Calculated properties

Within DFT-PBEsol, Pt2In3 [P-3m1] (uniaxial [11-20] strain of -3%, laterally clamped) (remark: doubtful) is found to have an energy relative to the unstrained cell of 10.76 meV/atom.